DFT results

At the r²SCAN+rVV10 level, a Cu$_2$ScTe$_3$(100) slab (space group C2/m, #12) shows a surface energy of 0.44 J/m2. According to r2SCAN, the (110) surface of Al8BiAs7 (space group F-43m) has a surface energy of 0.74 J/m2.